{"compound": "Sn3Ge5", "space_group": "P-43m", "method": "DFT (r2SCAN)", "mean atomic volume [Å^3/atom]": 27.2}